First-principles data

crystal  system  method  remark  Bader charge of the Sn atom [e]  total Bader charge of the ligands [e]  outward displacement of the Sn atom [Å]  number of the Sn atom's remaining bonds to the surface
SnF4(001)  top Sn atom (originally bonded to 6 F) carrying 4 tfac (the surface has 4 F fewer; tfac = trifluoroacetylacetonate), 1.65 nm² cell  r2SCAN+rVV10  a state is an ion pair, not a neutral adsorbed molecule; a state may be metastable  2.69  -2.26  4.51  0